First-principles data

At the r2SCAN level, the (111) surface of Mg5In3 (Fmmm) (ending in Mg over In, Mg and In) shows a work function of 3.6 eV.
According to r2SCAN, the (110) surface of MnCoAl2 (P4/mmm) (ending in 2 Al over MnCo and, on the other side, ending in MnCo over 2 Al) has an averaged surface energy E_surf of 2.32 J/m2 and a mean direction-averaged surface stress (tensile positive) of 1.7 N/m.
At the r²SCAN+U level, the (11-1) face of monoclinic nickel metavanadate (C2/c) (outermost layer O, subsurface V) shows an outward displacement of the outermost O atoms relative to the slab centre of 1.14 Å.
According to HSE06, a chemically disordered alloy of Mg0.875Cu0.125WO4 (P2/c) has a computed electronic band gap of 3.4 eV.